r2SCAN run on low-density amorphous structure of InGaZnO4 at 5.53 grams per cubic centimetre, Ga atom (bonded to 4 O; 3.05 Å from the defect) at interstitial H (charge +1; as a hydroxyl; nearest metals Ga at 2.4 Å, Ga at 2.6 Å, Zn at 2.6 Å, Zn at 2.9 Å and Ga at 3.0 Å) (remark: such values missed their lab check; a learned potential made the glass) finished: nuclear quadrupole coupling constant C_Q of ⁷¹Ga = 11.2 MHz, EFG asymmetry parameter η = 0.26